Within HSE06 hybrid DFT, a Si dangling bond (backed by two Si and one Ge, a centre of the Pb family) near the interface of SiO2 layer on Si0.5Ge0.5(001) strained to match silicon in-plane (0.9 Å into the Si0.5Ge0.5 from interface 1) (remark: one site in one model; this method failed its lab check on Si and SiC) is found to have a (0/-1) charge transition level above the VBM of Si0.5Ge0.5 of 0.30 eV, a conduction band minimum of Si0.5Ge0.5 minus the (0/-1) charge transition level of 0.43 eV, an E_t − E_v (0/-1), a-SiO2 of 4.29 eV and an energy from the 0/-1 transition level up to the amorphous SiO2 CBM of 3.18 eV.